First-principles data

At the rev-vdW-DF2 level, Sc(CH3NC(CH3)NCH2)(Me-amd) adsorbed on Sc/Si-terminated ScSi(010) (axes c < a < b) (Me-amd: N,N'-dimethylacetamidinate) shows a net atoms-in-molecules (AIM) charge of the adsorbate of -1.23 e, a work function change upon adsorption at one adsorbate per 1.6 nm² of -0.24 eV and a highest harmonic vibrational frequency of the adsorbate of 3049 1/cm.
According to r2SCAN+rVV10, N atom adsorbed on bare TiN(100) (θ = 0.86 nm⁻²) (remark: a bond of the surface opens) has a net QTAIM charge of the adsorbate of -1.23 e, a work function shift upon adsorption of 0.33 eV and an absolute Hirshfeld spin moment of the adsorbate of 0.00 μ_B.
At the r2SCAN+rVV10 level, HNMe2 adsorbed on fluorinated anatase TiO2(101), with 5.2 terminal F and 5.2 bridging F per nm² (0.86 intact molecules per nm²) shows a net QTAIM charge of the adsorbate of 0.25 e and an adsorption-induced vacuum level shift of -1.19 eV.
At the r2SCAN+rVV10 level, AlCl3 on Co(0001) with every fcc hollow filled by H (1.19 intact molecules per nm²) shows a net QTAIM charge of the adsorbate of -0.02 e, a work function shift upon adsorption of 1.16 eV and an absolute Hirshfeld spin moment of the adsorbate of 0.05 μ_B.
At the rev-vdW-DF2 level, cyclo[C(CH2CH3)CH2CHCHCHCH] adsorbed on Ru(10-11) shows a net atoms-in-molecules (AIM) charge of the adsorbate of -0.43 e, a work function change upon adsorption at one adsorbate per 0.93 nm² of -1.18 eV and a highest harmonic vibrational frequency of the adsorbate of 3060 1/cm.
At the r2SCAN+rVV10 level, AlMe3 adsorbed on hydroxylated α-Al2O3(0001), with 5.1 terminal OH and 5.1 bridging OH per nm² (coverage 0.73 per nm², intact) shows a net QTAIM charge of the adsorbate of 0.04 e and an adsorption-induced vacuum level shift of 0.30 eV.
At the rev-vdW-DF2 level, SiF(CH3)2_ads on molybdenum (110) shows a net atoms-in-molecules (AIM) charge of the adsorbate of -0.40 e, a work function change upon adsorption at one adsorbate per 1.12 nm² of -0.46 eV and a highest harmonic vibrational frequency of the adsorbate of 3034 1/cm.
At the rev-vdW-DF2 level, atomic H adsorbed on Si-terminated CoSi2(111) precovered with 6.3 CH2CHCH2 per nm² (1.12 nm² cell) (remark: the surface itself rearranges; the search may have missed a lower arrangement of the layer) shows a net atoms-in-molecules (AIM) charge of the adsorbate of -0.17 e, an adsorbate-induced work function change of -0.03 eV and a highest harmonic vibrational frequency of the adsorbate of 1995 1/cm.
At the rev-vdW-DF2 level, CHCHC adsorbed on the Si-precovered (16.2 nm⁻²), Co/Si-terminated (100) surface of CoSi (1.17 nm² of surface per periodic cell) (remark: the surface itself rearranges; the layer rearranges into a lower form than its reference; the layer is metastable) shows a net atoms-in-molecules (AIM) charge of the adsorbate of -2.54 e, an adsorbate-induced work function change of -0.02 eV and a highest harmonic vibrational frequency of the adsorbate of 3016 1/cm.
At the r2SCAN+rVV10 level, RuO4 adsorbed on hydroxylated monoclinic ZrO2(-111), with 4.5 bridging OH per nm² (coverage 0.75 per nm², intact) (remark: a bond of the surface opens) shows a net QTAIM charge of the adsorbate of -0.38 e and an adsorption-induced vacuum level shift of 0.45 eV.
According to rev-vdW-DF2, Ti(CH3C(CH2)CH3)I3 adsorbed on Al-terminated γ-TiAl(110) (remark: some starts fell apart, so it may be short-lived) has a net atoms-in-molecules (AIM) charge of the adsorbate of -2.11 e, a work function change upon adsorption at one adsorbate per 1.37 nm² of 0.23 eV and a highest harmonic vibrational frequency of the adsorbate of 3001 1/cm.
At the r2SCAN+rVV10 level, CF2 on dehydrated amorphous SiO2 with strained, exposed Si and 1.4 free OH/nm² (0.69 intact molecules per nm²) (remark: one small patch, and a learned potential made the glass; the surface is metastable, as it has a lower form; at best metastable, as a reacted form is lower in r2SCAN+rVV10) shows a net QTAIM charge of the adsorbate of 0.03 e and an adsorption-induced vacuum level shift of -0.11 eV.
According to r2SCAN+rVV10, F atom adsorbed on bare InP(110) (θ = 0.68 nm⁻²) has a net QTAIM charge of the adsorbate of -0.75 e, an adsorption-induced vacuum level shift of 0.32 eV and an absolute Hirshfeld spin moment of the adsorbate of 0.00 μ_B.
According to rev-vdW-DF2, SiH3 surface species on an WSi2(112) slab (tetragonal, Si-terminated) (remark: some starts fell apart, so it may be short-lived) has a net atoms-in-molecules (AIM) charge of the adsorbate of 0.06 e, a work function change upon adsorption at one adsorbate per 1.24 nm² of 0.01 eV and a highest harmonic vibrational frequency of the adsorbate of 2144 1/cm.
At the rev-vdW-DF2 level, cyclo[C(CHCH2)CHCHCHCH] adsorbed on Ir(211) shows a net atoms-in-molecules (AIM) charge of the adsorbate of -0.22 e, a work function change upon adsorption at one adsorbate per 1.09 nm² of -1.02 eV and a highest harmonic vibrational frequency of the adsorbate of 3106 1/cm.
At the rev-vdW-DF2 level, atomic H adsorbed on Al/Ni-terminated NiAl(110) precovered with 8.5 CO per nm² (0.94 nm² cell) shows a net atoms-in-molecules (AIM) charge of the adsorbate of -0.65 e, an adsorbate-induced work function change of -0.03 eV and a highest harmonic vibrational frequency of the adsorbate of 1304 1/cm.
According to r2SCAN+rVV10, NH3 on β-Si3N4(0001) (6.0 Cl/nm², 6.0 NH/nm²) (0.67 intact molecules per nm²) has a net QTAIM charge of the adsorbate of 0.01 e and an adsorption-induced vacuum level shift of -0.32 eV.
At the r2SCAN+rVV10 level, MoF6 adsorption on isolated single-layer h-BN without a substrate (0.74 intact molecules per nm²) shows a net QTAIM charge of the adsorbate of -0.08 e and an adsorption-induced vacuum level shift of 0.13 eV.
At the r2SCAN+rVV10 level, atomic F adsorbed on Si(100)-(2×1), with one Br on each dimer atom (coverage 0.85 per nm²) (remark: a bond of the surface opens) shows a net QTAIM charge of the adsorbate of -0.90 e, an adsorption-induced vacuum level shift of -0.05 eV and an absolute Hirshfeld spin moment of the adsorbate of 0.00 μ_B.
At the rev-vdW-DF2 level, Rh(CH2CHCH2)2(CH2CHCH) adsorbed on Rh(111) shows a net atoms-in-molecules (AIM) charge of the adsorbate of -0.23 e, a work function change upon adsorption at one adsorbate per 1.57 nm² of -0.89 eV and a highest harmonic vibrational frequency of the adsorbate of 3105 1/cm.
According to rev-vdW-DF2, CH2CHCH2O_ads on copper (111) has a net atoms-in-molecules (AIM) charge of the adsorbate of -0.56 e, a work function change upon adsorption at one adsorbate per 0.9 nm² of -0.82 eV and a highest harmonic vibrational frequency of the adsorbate of 3115 1/cm.
According to rev-vdW-DF2, Hf(HI)(NH)I adsorbed on the Hf/N-terminated HfN(100) surface (remark: the program warned about an electronic state; some starts fell apart, so it may be short-lived) has a net atoms-in-molecules (AIM) charge of the adsorbate of -0.62 e, a work function change upon adsorption at one adsorbate per 1.03 nm² of 1.01 eV and a highest harmonic vibrational frequency of the adsorbate of 3428 1/cm.
At the r2SCAN+rVV10 level, ZnMe2 adsorbed on hydroxylated bixbyite In2O3(111), with 3.4 bridging OH per nm² (coverage 0.56 per nm², intact) (remark: at best metastable, as a reacted form is lower in r2SCAN+rVV10) shows a net QTAIM charge of the adsorbate of -0.02 e and an adsorption-induced vacuum level shift of 0.20 eV.
According to rev-vdW-DF2, HCO adspecies on the Si termination of NbSi2(10-12) has a net atoms-in-molecules (AIM) charge of the adsorbate of -1.81 e, a work function change upon adsorption at one adsorbate per 1.53 nm² of -0.09 eV and a highest harmonic vibrational frequency of the adsorbate of 2999 1/cm.
According to r2SCAN+rVV10, Cl2 adsorbed on hydroxylated hexagonal La2O3(0001), with 10.0 OH per nm² (coverage 0.83 per nm², intact) (remark: one of several forms of this termination; the surface is metastable, as it has a lower form; at best metastable, as a reacted form is lower in r2SCAN+rVV10; a bond of the surface opens) has a net QTAIM charge of the adsorbate of -0.38 e and an adsorption-induced vacuum level shift of 1.02 eV.
According to r2SCAN+rVV10, CO adsorbate on a bare m-HfO2(-111) slab (0.76 intact molecules per nm²) has a net QTAIM charge of the adsorbate of 0.00 e and an adsorption-induced vacuum level shift of -0.19 eV.
At the rev-vdW-DF2 level, SiCH3 adsorbed on Si-terminated TaSi2(10-12) shows a net atoms-in-molecules (AIM) charge of the adsorbate of -0.11 e, a work function change upon adsorption at one adsorbate per 1.53 nm² of -0.24 eV and a highest harmonic vibrational frequency of the adsorbate of 3027 1/cm.
At the rev-vdW-DF2 level, cyclo[CCH2CHCHCHCH2CH2CH] on Si-terminated IrSi(011) (axes b < a < c) shows a net atoms-in-molecules (AIM) charge of the adsorbate of -1.18 e, a work function change upon adsorption at one adsorbate per 1.57 nm² of -0.46 eV and a highest harmonic vibrational frequency of the adsorbate of 3012 1/cm.
According to rev-vdW-DF2, Al(N(CH3)2)(C2H5) adsorbed on Al/Sc-terminated Al3Sc(111) has a net atoms-in-molecules (AIM) charge of the adsorbate of -0.02 e, a work function change upon adsorption at one adsorbate per 1.16 nm² of -0.39 eV and a highest harmonic vibrational frequency of the adsorbate of 2975 1/cm.
According to rev-vdW-DF2, cyclo[CH(SiI2)CHCHCHCH] adsorbate on the Si-terminated (112) facet of tetragonal MoSi2 (remark: the surface itself rearranges) has a net atoms-in-molecules (AIM) charge of the adsorbate of -2.42 e, a work function change upon adsorption at one adsorbate per 1.24 nm² of -0.14 eV and a highest harmonic vibrational frequency of the adsorbate of 2982 1/cm.
According to r2SCAN+rVV10, hydroxylated rutile SnO2(110) with 4.7 terminal OH and 4.7 bridging OH per nm², with AlCl3 adsorbed (0.78 intact molecules per nm²) (remark: a bond of the surface opens) has a net QTAIM charge of the adsorbate of 0.06 e and an adsorption-induced vacuum level shift of 0.59 eV.
At the r2SCAN+rVV10 level, WCl5 on a free-standing MoS2 monolayer (0.72 intact molecules per nm²) shows a net QTAIM charge of the adsorbate of -0.02 e, an adsorption-induced vacuum level shift of -0.12 eV and an absolute Hirshfeld spin moment of the adsorbate of 0.99 μ_B.